| crystal | symmetry | system | functional | remark | result |
|---|---|---|---|---|---|
| W<sub>3</sub>Mo | Pm-3n | - | PBEsol+DMFT | - | largest lasting moment of a d shell in the paramagnet 0.019 μB; largest instantaneous moment of a d shell 1.744 μB; mass enhancement of the quasiparticles 1.027 |
| Pb<sub>2</sub>BiNbO<sub>6</sub> | P4/mmm | - | PBEsol+DMFT | - | largest lasting moment of a d shell in the paramagnet 0.183 μB; largest instantaneous moment of a d shell 1.421 μB; mass enhancement of the quasiparticles 1.126 |
| SrMnSn | P4/nmm | - | PBEsol+DMFT | - | largest lasting moment of a d shell in the paramagnet 4.687 μB; largest instantaneous moment of a d shell 4.725 μB |
| CuPtF6 | R-3 | +2% uniaxial strain along [0001], other dimensions held | PBEsol+DMFT | - | largest lasting moment of a d shell in the paramagnet 0.951 μB; largest instantaneous moment of a d shell 0.986 μB |
| Ni2Sn3 | P-3m1 | - | PBEsol+DMFT | - | largest lasting moment of a d shell in the paramagnet 0.060 μB; largest instantaneous moment of a d shell 0.947 μB; mass enhancement of the quasiparticles 1.173 |
| YFeC | P4/nmm | - | PBEsol+DMFT | - | largest lasting moment of a d shell in the paramagnet 0.257 μB; largest instantaneous moment of a d shell 1.714 μB; mass enhancement of the quasiparticles 1.234 |
| VWSe<sub>2</sub>Te<sub>2</sub> | P3m1 | - | PBEsol+DMFT | - | largest lasting moment of a d shell in the paramagnet 0.714 μB; largest instantaneous moment of a d shell 1.962 μB; mass enhancement of the quasiparticles 1.711 |
| CdMnSn | P4/nmm | - | PBEsol+DMFT | not the ground state | largest lasting moment of a d shell in the paramagnet 4.262 μB; largest instantaneous moment of a d shell 4.354 μB |
| Co<sub>3</sub>Si | P6<sub>3</sub>/mmc | uniaxially strained by +2.4% along [0001] | PBEsol+DMFT | - | largest lasting moment of a d shell in the paramagnet 0.294 μB; largest instantaneous moment of a d shell 1.443 μB; mass enhancement of the quasiparticles 1.575 |
| FeCu<sub>2</sub>Ga<sub>4</sub> | I4/mmm | - | PBEsol+DMFT | - | largest lasting moment of a d shell in the paramagnet 0.547 μB; largest instantaneous moment of a d shell 1.742 μB; mass enhancement of the quasiparticles 1.460 |
| ZrMo<sub>2</sub>S<sub>8</sub> | P-3m1 | - | PBEsol+DMFT | - | largest lasting moment of a d shell in the paramagnet 0.038 μB; largest instantaneous moment of a d shell 1.728 μB |
| CaYNi<sub>2</sub> | P4/mmm | lattice fixed to that of CaYPt<sub>2</sub> | PBEsol+DMFT | - | largest lasting moment of a d shell in the paramagnet 0.076 μB; largest instantaneous moment of a d shell 0.952 μB; mass enhancement of the quasiparticles 1.212 |
| Mg<sub>2</sub>RuGa | P6<sub>3</sub>/mmc | - | PBEsol+DMFT | - | largest lasting moment of a d shell in the paramagnet 0.091 μB; largest instantaneous moment of a d shell 1.337 μB; mass enhancement of the quasiparticles 1.099 |
| TiCo<sub>2</sub>Pt | Cmmm | - | PBEsol+DMFT | - | largest lasting moment of a d shell in the paramagnet 0.439 μB; largest instantaneous moment of a d shell 1.594 μB; mass enhancement of the quasiparticles 1.736 |
| Zr2TiPt | P4/mmm | on the lattice of Zr2TiNi | PBEsol+DMFT | - | largest lasting moment of a d shell in the paramagnet 0.163 μB; largest instantaneous moment of a d shell 1.651 μB; mass enhancement of the quasiparticles 1.069 |
| Hf<sub>2</sub>Ru | P4/mmm | - | PBEsol+DMFT | - | largest lasting moment of a d shell in the paramagnet 0.063 μB; largest instantaneous moment of a d shell 1.460 μB; mass enhancement of the quasiparticles 1.024 |